compound; space group; method; result
CaZrTi2O7; C2; r²SCAN; "second-order elastic constant C44 40.7 GPa; second-order elastic constant C55 54.2 GPa; second-order elastic constant C66 44.1 GPa; second-order elastic constant C15 10.5 GPa; second-order elastic constant C25 32.3 GPa; second-order elastic constant C35 5.7 GPa"
Zr6As2N; C2/m; r²SCAN; "shortest Zr–N distance 2.25 Å; shortest Zr–As distance 2.74 Å"
IrAu2Zn5; I4/mmm; r²SCAN; "second-order elastic constant C11 210 GPa; second-order elastic constant C12 107 GPa; second-order elastic constant C13 134 GPa; second-order elastic constant C33 171 GPa; second-order elastic constant C44 70.0 GPa; second-order elastic constant C66 35.7 GPa"
NaV(AsO4)(CO3); P21; r²SCAN+U; mean atomic volume 13.8 Å³ per atom
Zn3Al2; P21/m; r²SCAN; "smallest zinc–zinc separation d_min 2.73 Å; shortest Zn–Al distance 2.74 Å"
PdPtAuIn; Pmmm; r²SCAN; bulk modulus K 173 GPa
CeMnSi2; Cmcm; r²SCAN; bulk modulus K 85 GPa
copper(I) tetracyanoborate; P-43m; r²SCAN; "avg. Bader vol. (Cu) 13.9 Å³; avg. Bader vol. (B) 2.0 Å³; avg. Bader vol. (C) 13.1 Å³; avg. Bader vol. (N) 22.0 Å³"
CaMgAg5; I-4m2; r²SCAN; "second-order elastic constant C11 101 GPa; second-order elastic constant C12 68.0 GPa; second-order elastic constant C13 44.9 GPa; second-order elastic constant C33 127 GPa; second-order elastic constant C44 18.1 GPa; second-order elastic constant C66 32.1 GPa"
Sr2AuAl7; P-4m2; r²SCAN; "per-atom electron population of the occupied Au(5d) states 9.6; centroid of the occupied Au 5d PDOS (EF = 0) -5.22 eV; per-atom electron population of the occupied Al(3p) states 2.4; centroid of the occupied Al 3p PDOS (EF = 0) -2.95 eV"
LaScNiP2; P63mc; r²SCAN; DOS at EF 0.029 per eV per atom
MgAuZn2; I-4m2; r²SCAN; "shortest Au–Zn distance 2.79 Å; shortest Mg–Au distance 2.79 Å; shortest Mg–Zn distance 2.79 Å"